First-principles data

When monoclinic Hf₄TiS₁₀ (space group C2/m, No. 12) is calculated with PBE+D3(BJ), the mean spacing of the layers is 5.712 Å.
When the (100) surface of orthorhombic RhCuF₈ (space group Imm2, No. 44) (9.3-Å-thick slab) is calculated with DFT (LDA) (remark: doubtful), the largest spin moment on one atom is 1.464 μB.